DFT results

Task: estimate the DFT (r2SCAN) result for Ba2Pd5Ga4 intermetallic (Fmmm, orthorhombic).
Answer: real permittivity ε′ at 633 nm -7.0 and imaginary part of the relative permittivity at 633 nm 12

Q: What does hybrid DFT (HSE06) give for the cerium europium aluminum oxide CeEuAl2O6 (Imm2, orthorhombic)?
A: The calculated band gap is 0.25 eV.

Task: estimate the r2SCAN shifted to the HSE06 gap result for Cl2 Nb2 O7 Pr2 (C2/m, monoclinic).
Answer: refractive index at 589 nm nearly normal to the ab plane 2.17, real part of the refractive index at 589 nm with the electric field 8° off the a axis 2.20 and refractive index at 589 nm for light polarized along b 2.23

Q: What does r2SCAN+rVV10 give for Bi1 La4 S1 Te2 (P2/m, monoclinic)?
A: The occupied Bi 6p band centre relative to EF is -2.40 eV, the 5s orbital population per Te atom (occupied states) is 1.6, the occupied Te 5s band centre relative to EF is -12.00 eV, the 5p orbital population per Te atom (occupied states) is 4.4, the occupied Te 5p band centre relative to EF is -3.75 eV and the 3p orbital population per S atom (occupied states) is 4.5.

Q: What does DFT (r2SCAN) give for SrCu5In intermetallic (I-4m2, tetragonal)?
A: The interband imaginary permittivity ε″ at 0.5 eV is 113, the interband imaginary permittivity ε″ at 0.75 eV is 57, the interband imaginary permittivity ε″ at 1 eV is 34, the interband imaginary permittivity ε″ at 1.25 eV is 29, the interband imaginary permittivity ε″ at 1.5 eV is 28 and the interband imaginary permittivity ε″ at 2 eV is 9.8.

Task: estimate the DFT (r2SCAN) result for the sodium tin oxide Na4SnO4 (P-1, triclinic).
Answer: electron effective mass me* at 10° from c 0.41 mₑ, effective mass of electrons at an angle of 13° to [1−10] 0.43 mₑ and effective mass of electrons at an angle of 28° to [11−1] 0.44 mₑ

Task: estimate the DFT (r2SCAN) result for NiRh2Cu (P4mm).
Answer: L* 89, CIE a* 0.00, colour coordinate b* 3 and CIELAB chroma C* 3

Task: estimate the DFT (r2SCAN) result for PaRhSbH (P3m1).
Answer: conduction-band effective mass 2.60 mₑ

Q: What does DFT (r2SCAN) give for Ti5NbSn2 intermetallic (I4/mmm, tetragonal)?
A: The main component Vzz of the EFG tensor at Nb is -3.06 ×10²¹ V/m², the asymmetry parameter of the electric field gradient at Nb is 0.00, the magnitude of CQ(Nb) is 23.7 MHz, the highest zero-field quadrupole resonance frequency of the Nb nuclei is 3.95 MHz, the main component Vzz of the EFG tensor at Sn is 3.08 ×10²¹ V/m² and the asymmetry parameter of the electric field gradient at Sn is 0.90.

Task: estimate the DFT (r2SCAN) result for ZrNiRhPt (Pmmm).
Answer: Zr 4d PDOS at EF (states/eV/Zr atom) 0.14, Ni 3d PDOS at EF (states/eV/Ni atom) 0.78, Rh 4d PDOS at EF (states/eV/Rh atom) 0.50 and Pt 5d PDOS at EF (states/eV/Pt atom) 0.29

Q: What does DFT (r2SCAN) give for LaNi2GaGe (P4/nmm)?
A: The absorption cross section per unit volume of a small sphere in water from 400 to 700 nm is 22 μm²/μm³ and the absorption cross section per unit volume of a small sphere in water from 700 to 1350 nm is 7.0 μm²/μm³.

Q: What does r2SCAN+U+rVV10 give for the potassium titanium vanadium chloride KTiVCl6 (C2/c, monoclinic)?
A: The mean atomic volume is 26.6 Å3/atom.

Task: estimate the r2SCAN+rVV10 result for Ba5In2Bi6 intermetallic (Pbam, orthorhombic).
Answer: main component Vzz of the EFG tensor at In 8.34 ×10²¹ V/m², asymmetry parameter of the electric field gradient at In 0.18, magnitude of CQ(In) 156 MHz and highest zero-field quadrupole resonance frequency of the In nuclei 25.9 MHz

Task: estimate the DFT (r2SCAN) result for SrPtF6 (R-3).
Answer: pressure derivative of the band gap -15.1 meV/GPa, calculated hydrostatic deformation potential of the gap (dE_g/dlnV) 0.25 eV, calculated slope of the minimum direct gap vs. ln(V/V0) -0.17 eV and hydrostatic bulk modulus 16.4 GPa

Q: What does r2SCAN shifted to the HSE06 gap give for the barium tin vanadium oxide BaSnV2O8 (P-3, trigonal)?
A: The refractive index at 589 nm (E ⊥ c) is 1.93 and the refractive index nc at 589 nm is 2.00.

Q: What does r2SCAN+rVV10 give for ordered Zr0.75Ti0.25Se2 (R-3m, rhombohedral)?
A: The average net Bader charge per Zr atom is 2.02 e, the average net Bader charge per Ti atom is 1.75 e and the average net Bader charge per Se atom is -0.98 e.

Q: What does DFT (r2SCAN) give for the niobium ruthenium arsenide NbRuAs (P-62m, hexagonal)?
A: The closest Ru–As contact distance is 2.44 Å and the closest Nb–As contact distance is 2.65 Å.

Q: What does DFT (r2SCAN) give for MgAu2In intermetallic (P2/m, monoclinic)?
A: The average net Bader charge per Mg atom is 1.64 e, the average net Bader charge per Au atom is -1.11 e and the average net Bader charge per In atom is 0.57 e.

Q: What does DFT (r2SCAN) give for ordered Rb0.6Li0.4F (I4/mmm, tetragonal)?
A: The average net Bader charge per Rb atom is 0.88 e, the average net Bader charge per Li atom is 0.91 e and the average net Bader charge per F atom is -0.89 e.

Task: estimate the DFT (r2SCAN) result for CaPtZn3 (Cmcm).
Answer: average net Bader charge per Ca atom 1.45 e, average net Bader charge per Pt atom -1.43 e and average net Bader charge per Zn atom -0.01 e

Q: What does DFT (r2SCAN) give for Ti3Zn4Al2 intermetallic (C2/m, monoclinic)?
A: The interband imaginary permittivity ε″ at 3 eV is 11 and the interband imaginary permittivity ε″ at 5 eV is 23.

Task: estimate the DFT (r2SCAN) result for Sc6CoCu5 intermetallic (Immm, orthorhombic).
Answer: main component Vzz of the EFG tensor at Co -0.47 ×10²¹ V/m², asymmetry parameter of the electric field gradient at Co 0.29, magnitude of CQ(Co) 4.79 MHz and highest zero-field quadrupole resonance frequency of the Co nuclei 1.02 MHz

Q: What does DFT (r2SCAN) give for La3CrAl3Ge2 (P-62m)?
A: The electronic density of states at the Fermi level N(EF) is 0.22 per eV per atom.

Q: What does DFT (r2SCAN) give for Ag6Au5Sb (Immm)?
A: The average net Bader charge per Ag atom is 0.18 e, the average net Bader charge per Au atom is -0.27 e and the average net Bader charge per Sb atom is 0.28 e.

Q: What does hybrid DFT (HSE06) give for C10H24Br6Ga2P2 (P-1)?
A: The calculated minimum direct band gap is 5.36 eV and the calculated band gap with SOC is 5.30 eV.

Task: estimate the r2SCAN+rVV10 result for Ba1 O1 Se1 Sr1 (Pca2_1, orthorhombic).
Answer: heat of formation -2.57 eV/atom

Q: What does DFT (r2SCAN) give for beta-U2N3?
A: The modulus of elasticity in shear is 98.0 GPa, the elastic modulus is 253 GPa, the Poisson coefficient is 0.29, the volumetric mass density is 12.5 g/cm^3, the hydrostatic bulk modulus is 195 GPa and the universal anisotropic index is 0.87.
When it is measured, the density is 12.24 g/cm³ (β, hexagonal, theoretical (full) density).

Q: What does r2SCAN shifted to the HSE06 gap give for Dy3CoAlS7 (P63) (remark: 4f levels left out)?
A: The calculated absorption onset energy minus bandgap is 0.26 eV, the photon energy hν at the 10 per micron onset of direct absorption is 2.21 eV, the direct optical absorption coefficient α at λ = 589 nm is 0.68 per μm and the ideal PCE at 0.5 μm absorber thickness (direct transitions only) is 19.8 %.

Task: estimate the DFT (r2SCAN) result for Mg2HfPd8 intermetallic (C2/m, monoclinic).
Answer: average volume of magnesium atoms by Bader partitioning 5.6 Å3, average volume of hafnium atoms by Bader partitioning 12.3 Å3 and average volume of palladium atoms by Bader partitioning 18.5 Å3

Task: estimate the DFT (r2SCAN) result for La5Pd2Ga intermetallic (I4/mcm, tetragonal).
Answer: magnitude of CQ(Ga) 4.19 MHz and highest zero-field quadrupole resonance frequency of the Ga nuclei 2.10 MHz

Task: estimate the DFT (r2SCAN) result for ZrAl3-type Pd3In (I4/mmm, tetragonal).
Answer: reflectivity at 450 nm 57 %, reflectivity at 550 nm 65 %, reflectivity at 633 nm 68 % and reflectivity at 650 nm 68 %

Task: estimate the r2SCAN+rVV10 result for (NH4)2Cd3(SO4)3(OH)2·2H2O (Cmc2_1, orthorhombic).
Answer: intralayer electron effective mass 0.51 mₑ, density of states effective mass for electrons 0.55 mₑ, Nc at 300 K 1e+19 cm⁻³, energy separation to the next conduction band 1.45 eV, hole eff. mass 11 mₑ and in-plane hole effective mass 11 mₑ